Calculated properties

CaInP [P3m1] was studied in r²SCAN+rVV10, where its mean atomic volume equals 25.6 Å³/atom. Within r²SCAN+rVV10, Cs₂SrCaAs₂ [P4̄m2, tetragonal] is found to have a splitting of the top two valence bands of 0.00 eV. Within DFT (r2SCAN), double perovskite Sr₂EuRuO₆ is found to have an E(VB) − E(VB−1) in the spin channel of the valence-band maximum of 0.06 eV. Within hybrid DFT (HSE06), La2FeSbO7 [Imma] is found to have a calculated smallest direct band-gap energy E_g,dir of 3.67 eV and a calculated E_gap with SO coupling of 3.42 eV.